Calculated properties

PET-MAD-S 1.6 (machine-learned potential) run on ordered In0.25Al0.75P0.25As0.75 in #25, uniaxial [010] strain of -3% finished: strain energy per atom = 6.849 meV per atom, uniaxial tensile stress (negative in compression) = -3.147 GPa
DFT-PBEsol run on zinc-blende beryllium telluride, +1.5% biaxial strain in (111), no Poisson relaxation finished: strain energy per atom = 4.108 meV per atom, mean in-plane stress σ∥ (positive = tensile) = 2.181 GPa
DFT-PBEsol run on ZnMg2O3 in #71, [010], [100] shear strain component = +2.4% finished: strain energy per atom = 2.114 meV per atom, σ_shear = 2.966 GPa
PET-OMAD-S (machine-learned potential) run on theta-aluminium oxide, uniaxial [100] strain of +1.6% finished: strain energy per atom = 1.405 meV per atom, uniaxial tensile stress (negative in compression) = 3.018 GPa
PET-OMat-S+D3(BJ) (machine-learned potential) run on ordered Mg0.4Hg0.2Zn0.4Se in #160, uniaxial [11-20] strain of +2% finished: strain energy per atom = 1.526 meV per atom, uniaxial tensile stress (negative in compression) = 0.955 GPa
DFT (r2SCAN) run on Al2SrTe4 in #97, biaxial ε∥ = -2.25%, (001) plane finished: strain energy per atom = 5.748 meV per atom, mean in-plane stress σ∥ (positive = tensile) = -1.269 GPa
DFT (r2SCAN) run on hexagonal tungsten silicide, biaxial ε∥ = +2%, (10-10) plane finished: strain energy per atom = 17.45 meV per atom, mean in-plane stress σ∥ (positive = tensile) = 10.12 GPa
r2SCAN+rVV10 run on Ge2S3 in #148, uniaxial [0001] strain of -1% finished: strain energy per atom = 0.090 meV per atom, uniaxial tensile stress (negative in compression) = -0.109 GPa
PET-OMAD-S (machine-learned potential) run on hexagonal magnesium diboride, uniaxial [11-20] strain of +3% finished: strain energy per atom = 11.18 meV per atom, uniaxial tensile stress (negative in compression) = 12.28 GPa
DFT (r2SCAN) run on YAgSe2 in C2/m, -1% biaxial strain in the (010) plane finished: strain energy per atom = 1.288 meV per atom, mean in-plane stress σ∥ (positive = tensile) = -0.797 GPa
DFT (r2SCAN) run on BeZn3S4 in P-43m, +1.6% uniaxial strain along [001], other dimensions held finished: strain energy per atom = 1.709 meV per atom, uniaxial tensile stress (negative in compression) = 1.868 GPa
DFT-PBEsol run on hafnium germanate in #88, biaxial ε∥ = +2.4%, (001) plane finished: strain energy per atom = 17.07 meV per atom, mean in-plane stress σ∥ (positive = tensile) = 10.73 GPa
DFT (r2SCAN) run on titania(B) in #12, uniaxial [001] strain of +0.5% finished: strain energy per atom = 0.187 meV per atom, uniaxial tensile stress (negative in compression) = 1.029 GPa
DFT-PBEsol run on ordered Cd0.5Zn0.5Se in #160, biaxial ε∥ = +2%, (0001) plane finished: strain energy per atom = 5.451 meV per atom, mean in-plane stress σ∥ (positive = tensile) = 1.864 GPa
DFT-PBEsol run on GaCo2Sc3 in #123, uniaxial [001] strain of -3.6% (remark: doubtful) finished: strain energy per atom = 6.542 meV per atom
DFT (r2SCAN) run on α-PbO2-type germanium oxide, +1.5% biaxial strain in (001), no Poisson relaxation finished: strain energy per atom = 7.267 meV per atom, mean in-plane stress σ∥ (positive = tensile) = 8.171 GPa
DFT (r2SCAN) run on ordered Cd0.2Hg0.4Zn0.4Se in #160, biaxial ε∥ = +2.4%, (0001) plane finished: strain energy per atom = 8.343 meV per atom, mean in-plane stress σ∥ (positive = tensile) = 2.055 GPa
GFN1-xTB (tight binding) run on InGaN2 in P-4m2, -1% biaxial strain in the (100) plane finished: strain energy per atom = 1.497 meV per atom, mean in-plane stress σ∥ (positive = tensile) = -1.641 GPa
r2SCAN+D3(BJ)-ATM run on CaMg2CdO4 in Cmmm, -3% biaxial strain in the (001) plane finished: strain energy per atom = 20.03 meV per atom, mean in-plane stress σ∥ (positive = tensile) = -9.576 GPa
bond-order (force field) run on sphalerite-type cadmium(II) telluride, +2% biaxial strain in (110), no Poisson relaxation finished: strain energy per atom = 7.027 meV per atom, mean in-plane stress σ∥ (positive = tensile) = 1.588 GPa
AM05 run on RhLiRbCsBr6 in #156, biaxial ε∥ = -1.5%, (11-20) plane finished: strain energy per atom = 1.058 meV per atom, mean in-plane stress σ∥ (positive = tensile) = -0.375 GPa
DFT (r2SCAN) run on Ga3AlP2As2 in R3m, +3% biaxial strain in the (11-20) plane, other dimensions held finished: strain energy per atom = 22.48 meV per atom, mean in-plane stress σ∥ (positive = tensile) = 5.221 GPa
PET-MAD-S 1.6 (machine-learned potential) run on B4 magnesium selenide, biaxial ε∥ = -1.2%, (10-10) plane finished: strain energy per atom = 1.640 meV per atom, mean in-plane stress σ∥ (positive = tensile) = -0.832 GPa
r2SCAN+rVV10 run on magnesium telluride in #166, uniaxial [11-20] strain of +1% finished: strain energy per atom = 0.369 meV per atom, uniaxial tensile stress (negative in compression) = 0.351 GPa